First-principles data

HSE06+D3 predicts that C6H4FNO2 in P-1, #2 (at p = 1.5 GPa) has a mean electron mass of 1.99 electron masses. r²SCAN+rVV10 gives TiMnTe4 in P-3m1, #164 ((0001) in-plane biaxial strain of +3%, no out-of-plane cell relaxation) a net moment of 0.52 μB per atom.